We ran transition-state theory on r2SCAN+rVV10 on tetrakis(dimethylamido)hafnium adsorbed on a full inhibitor layer of (dimethylamino)trimethylsilane (bound by SiMe3(NMe2) + H* → SiC3H9* + C2H7N; 3.1 per nm²) on hydroxylated monoclinic HfO2(-111), with 2.3 terminal OH and 2.3 bridging OH per nm² (1.31 nm² cell) (remark: not checked against measurements; with estimated vibrations) and found that its base-10 logarithm of the rate constant for desorption of the intact molecule in s⁻¹ at 150 °C is 12.5.